Calculated properties

r²SCAN predicts that Y2HfN3 (Immm, No. 71) has a mean Bader basin volume (Y) of 12.7 Å³, a mean Bader basin volume (Hf) of 11.7 Å³ and a mean Bader basin volume (N) of 14.5 Å³. r²SCAN predicts that SrPdGa (Pnma, No. 62) has a permittivity at 633 nm (ε1) of -4.5 and a permittivity at 633 nm (ε2) of 15.